Calculated properties

Crystal	Symmetry	System	Theory	Remark	Result
a-Ta2O5 (4.7 OH/nm²)	-	Si atom (in ClH2Si; bonded to 2 H and Cl, and to O of the surface) of reacted SiH2Cl2 (split into ClH2Si (on O) and Cl (on Ta)), 0.79 nm⁻² coverage	HSE06 ΔSCF on r2SCAN+rVV10 geometries	its lab check passed, but had no case like this; one small patch, and a learned potential made the glass; the surface is metastable, as it has a lower form; other products may be lower	Si 2p3/2 binding energy (referenced to the vacuum level of the adsorbate-free surface, calibrated to one measured line) 106.79 eV
reaction of the F⁻ anion with GeH2(OH)–SnH3 (model compound for GeSn) that cleaves the Ge–Sn linkage in water	-	3 additional explicit water molecules, 1 M etchant, direct pathway without adduct formation	ωB97M-V/SMD//B3LYP-D4	this method missed its lab check	gas-phase electronic contribution to ΔG‡ at 25 °C -40.8 kJ/mol; continuum solvation contribution to the Gibbs energy of activation at 25 °C 106.5 kJ/mol; vibrational zero-point term in the activation Gibbs energy at T = 25 °C -1.9 kJ/mol
A-type La2O3	-	Si on the La site paired with Si on the La site, charge 0, C1 but nearly Cs symmetry, atom: the defect's Si with the shorter distance to its nearest O, with 4 O as neighbours	DFT-r2SCAN	-	highest single-atom vibrational wavenumber with all other atoms frozen 650 cm-1; Einstein-oscillator wavenumber ν̃_E for one atom vibrating along its second-stiffest axis in an otherwise rigid lattice 622 cm-1; ν̃_E (softest axis, all other atoms fixed) 589 cm-1
hydroxylated (-111) surface of monoclinic HfO2 (2.3 terminal OH/nm², 2.3 bridging OH/nm², 2.3 H2O/nm²)	-	surface Hf atom (bonded to 6 O, and to N of the adsorbate; 1.9 Å below the adsorbate-free surface's top heavy atom) beside intact adsorbed Hf(NMe2)4, 0.76 nm⁻² coverage	r2SCAN+rVV10	at best metastable, as a reacted form is lower; a bond of the surface opens	smallest bonded Hf–O distance 2.06 Å; largest bond length d(Hf–O) 2.22 Å; d(Hf–N_ads) 2.40 Å
AlSb	F-43m, cubic	N on the Sb site, charge state -1, 1 unpaired electron, free-carrier scattering neglected, defect concentration 1 × 10²⁰ cm⁻³	r2SCAN + T-matrix and Boltzmann transport	this method missed its lab check on dopants that give free carriers; leaves out scattering by the defect's spin or reorientation	⟨τph-def⁻¹⟩ at 0.5 THz (mass difference only) 0.050 ns⁻¹; ⟨τph-def⁻¹⟩ at 1 THz (mass difference only) 0.79 ns⁻¹; ⟨τph-def⁻¹⟩ at 1.5 THz (mass difference only) 4.6 ns⁻¹; ⟨τph-def⁻¹⟩ at 2 THz (mass difference only) 17 ns⁻¹; ⟨τph-def⁻¹⟩ at 3 THz (mass difference only) 78 ns⁻¹
CoSi2	Fm-3m	added Cu atom, having taken the site of one Co, which it pushed off	RPBE	not checked against measurements	formation energy relative to the most stable Cu site in the extreme Co-rich limit, where a native defect has zero formation energy 0.10 eV; formation energy relative to the most stable Cu site in the extreme Si-rich limit, where a native defect has zero formation energy 1.01 eV; relative formation energy of Cu (most stable site = 0) at chemical potentials midway between the two limits 0.55 eV
amorphous In-Ga mixed oxide with a molar In-to-Ga ratio of 1:5	-	O atom (bonded to 3 Ga; 2.45 Å from the defect) at an O vacancy with two H 4.0 and 5.8 Å away (charge +2; as one H on metal and a hydroxyl; the missing O was bonded to 3 Ga; the metals nearest to the vacant site are Ga at 2.1 Å, Ga at 2.2 Å, Ga at 2.6 Å, Ga at 2.8 Å and Ga at 3.0 Å)	LAK on r2SCAN geometries	such values missed their lab check; a learned potential made the glass; includes a lasting rearrangement of the glass	¹⁷O C_Q 5.18 MHz
AsH3 on fluorinated bixbyite Y2O3(111) (3.1 bridging F/nm²)	-	undissociated, 0.52 molecules/nm²	r2SCAN+rVV10	-	sum of the net atomic Bader charges over the adsorbate 0.03 e; vacuum level shift upon adsorption -0.13 eV
amorphous In-Zn mixed oxide with a molar In-to-Zn ratio of 1:1	-	O atom (bonded to 3 In and 1 Zn; 2.71 Å from the defect) at an O vacancy holding two H (charge 0; as two H on metals; the missing O was bonded to 3 In; nearest metals In at 1.9 Å, In at 2.3 Å, In at 2.4 Å, Zn at 3.2 Å and Zn at 3.3 Å)	LAK on r2SCAN geometries	such values missed their lab check; a learned potential made the glass; includes a lasting rearrangement of the glass; the sign means little, as η is near 1	¹⁷O C_Q 1.56 MHz
first transition state in the aqueous cleavage of the Si-Si bond of SiH2(OH)-SiH3 (a cluster model of silicon) by F⁻ with NH4⁺	-	3 further explicit waters, etchant at 1 mol/L, its parts already together, associative path; at this point: Si-F forms	ωB97M-V/SMD//B3LYP-D4	-	Wiberg bond index (WBI) for the Si-Si bond to the departing group 0.96; IAO partial charge of the central Si 0.88 e; intrinsic atomic orbital (IAO) charge of the departing silicon 0.35 e; bond order (Wiberg) of the nascent Si–F bond 0.14
a single Co adatom on Al(111) with Ge in a quarter of its top layer	-	-	RPBE	the same calculation in r2SCAN+rVV10 missed its lab check on metal adatoms; the adatom is metastable, as it's lower once it enters or rearranges the surface; functionals disagree on its spin; the added element's arrangement is assumed	energy change on adsorbing an isolated atom on the surface (negative if bound) -3.225 eV
P-4m2 phase of Si3Ge with indium substituted for 0.521% of its silicon atoms (1.9×10²⁰ dopants per cm³)	-	ordered alloy host, neutral dopants in a periodic supercell, site with 2 Si and 2 Ge neighbors, lattice fixed at undoped r2SCAN values, C2v site, without spin-orbit coupling	LAK on r2SCAN geometries	not checked against measurements; another form is close in energy, and other methods may prefer it	shift of the valence band maximum on doping, referenced to the host atomic cores 0.087 eV; Bloch spectral weight of the VB edge 77 %; In character at the top of the valence band 4.5 %; host-core-aligned shift of the conduction band minimum (CBM) with doping 0.012 eV; unfolded spectral weight of the conduction band minimum 99 %; fraction of the conduction band edge state on indium 0.3 %
reaction Mo(N(CH3)2)4* → Mo(N(CH3)2)3* + N(CH3)2* on Si-terminated tetragonal MoSi2(112) precovered with 3.6 N(CH3)2 per nm²	-	surface cell area 1.65 nm²	harmonic transition-state theory on RPBE//rev-vdW-DF2	may be too fast, as any rise to the separated fragments isn't counted; the reactant is unbound in this method, so this means little	log10 of the forward rate constant in s⁻¹ at 200 °C -21.8; log10 of the forward rate constant in s⁻¹ at 300 °C -16.0; log10 of the forward rate constant in s⁻¹ at 400 °C -11.9
the reaction SiHCl3* → SiHCl2* + Cl* on Si-terminated NiSi2(111) precovered with 1.7 PF3 per nm²	-	1.15 nm² cell	RPBE//rev-vdW-DF2	DFT didn't follow the whole path; the reactant is unbound in this method, so this means little	barrier height from the adsorbed reactant to the transition state 0.75 eV
parallel MgCl2/PtSe2 bilayer (MgCl2 on top) in AbC CaB stacking	-	stacking written from the bottom layer up, anion sites capitalized, lattice mismatch fully accommodated by strain	DFT (LDA)	not checked against measurements	relative energy with respect to AbC AbC stacking 42.90 meV per unit cell; spacing of the atomic planes bounding the van der Waals gap 3.695 Å; electrostatic potential jump from the vacuum below to the vacuum above 98.1 mV
alpha-cristobalite SiO2 (101) surface carrying 4.9 × 10¹⁴ single silanols/cm²	-	band of the Si-O stretch of OH bonded to Si (mixed with the bend of OH bonded to Si; motion of the slab's own bonds; the lower in wavenumber of 2 such; 2 modes per cell) at the reacting site before the step O-SiMe3* + SiH2(NEt2)2 → O-SiH2(NEt2)* + SiMe3(NEt2) (earlier: SiMe3(NMe2) binds at O-H and loses NMe2 as HNMe2), cell area 1.6 nm²	DFT-PBEsol	not checked against measurements	IR intensity per cell from the dynamic dipole normal to the surface 160 km/mol